DFT results

An O atom (bonded to 2 Ga and 1 Zn; 3.07 Å from the defect) at interstitial H (charge +1; as a hydroxyl; nearest metals Ga at 2.4 Å, In at 2.6 Å, Zn at 2.8 Å, Ga at 3.2 Å and Zn at 3.3 Å) in reduced-density amorphous InGaZnO4 (ρ = 4.75 g cm⁻³) was studied in r²SCAN (remark: not checked against measurements; a learned potential made the glass; without the cell's charged background, about 0.2 eV higher per unit of positive charge; with the core hole its sign may differ), where its initial-state oxygen 1s core-electron binding energy minus its mean value in the film without defects equals 0.41 eV and its initial-state O 1s core-level binding energy shift relative to the same atom in the defect-free structure equals 0.76 eV.